First-principles data

At the PET-OMat-S (machine-learned potential) level, Ti(Sc) in Au2 Ir1 Sc1 in P4/mmm (site fraction 1/8) shows a substitution energy of 1.1 eV.
At the DFT-PBEsol level, the Mn8 Si1(110) surface in I4/mmm (5.2 Å slab) (remark: doubtful) shows a net moment of 1.1 μB per atom.
At the rVV10 level, a free-standing 2D crystal of ordered ReS0.5Se1.5 in P-1 (3 monolayers) shows an electron affinity of 4.3 eV.
At the rev-vdW-DF2 level, P(Se) (q = 0) (6-fold site) in P2 Se4 Zr5 in C2/m (33 atoms per supercell) shows a density of states within about 0.4 eV of the Fermi level of 0.380 states/eV per atom.